First-principles data

| Compound | Functional | Result |
|---|---|---|
| InxGa1−xAs (x = 0.3125)/In0.8125Ga0.1875As0.9375P0.0625, (110) orientation, at the in-plane lattice constant of InP | HSE06+SOC | conduction band offset of In0.8125Ga0.1875As0.9375P0.0625 with respect to In0.3125Ga0.6875As 0.006 eV; valence band offset of In0.3125Ga0.6875As with respect to In0.8125Ga0.1875As0.9375P0.0625 -0.040 eV; theoretical band gap of In0.3125Ga0.6875As 0.537 eV; theoretical band gap of In0.8125Ga0.1875As0.9375P0.0625 0.504 eV |
| Sr(111) on Ta-ended Ta2N(10−11) (ε-Fe2N structure) | r2SCAN+rVV10 | interfacial work of separation 2.34 J/m^2; W_adh (upper limit 2 × metal surface energy) 0.86 J/m^2; contact angle θ 0 deg; interfacial spacing d 2.00 Å |